Computed values

At the DFT (r2SCAN) level, hexagonal close-packed Zn (under uniaxial strain of +3.6% in the [11-20] direction) shows an electronic density of states near the Fermi level (within about 0.2 eV) of 0.217 states/eV per atom, an average v_F of 13.07 10⁵ m/s, a ħω_p (directional average) of 9.402 eV and a bulk resistivity × MFP, directional mean of 8.645 10⁻¹⁶ Ω m². Experimentally, unstrained Zn (P63/mmc) has a plasma energy of 10 eV.